tetragonal Ba₃GeO (I4/mcm), (101) surface plane, top layer half a layer of BaGe, then Ba, from the bulk band edges / r2SCAN+rVV10 / valence band maximum below the vacuum level 2.1 eV
tetragonal ordered Mg₀.₂₅Cd₀.₅Zn₀.₂₅Se (I-4), (001) surface plane, top layer Cd (out of MgCd), then 2 Se, from the bulk band edges / HSE / valence band maximum below the vacuum level 6.1 eV
SrV(BO3)2 (P-1), (10-1) surface, ending in O over half a plane of Sr and B, from the bulk band edges / HSE / valence band maximum below the vacuum level 6.8 eV
tetragonal ordered Mg₀.₅Hg₀.₂₅Cd₀.₂₅S (I-42m), (001) surface plane, top layer half a layer of HgCd, then 2 S, from the bulk band edges / HSE / valence band maximum below the vacuum level 6.8 eV
triclinic CsB₉H₁₄ (P-1), (100) surface plane, top layer H (out of CsH), then half a layer of H, half a layer of H, Cs (out of CsH) and B, from the bulk band edges / r²SCAN / valence band maximum below the vacuum level 5.8 eV
scheelite-type ZrSiO₄, (001) surface plane, top layer 2 O, then ZrSi, from the bulk band edges / r²SCAN / valence band maximum below the vacuum level 7.9 eV
hexagonal AlBeLa₃S₇ (P6₃), (10-10) surface plane, top layer half a layer of Al, then S, from the bulk band edges / HSE / valence band maximum below the vacuum level 5.7 eV
NiC2O4 (P21/c), (011) surface, ending in O over O and C, from the bulk band edges / r2SCAN+U / valence band maximum below the vacuum level 8.2 eV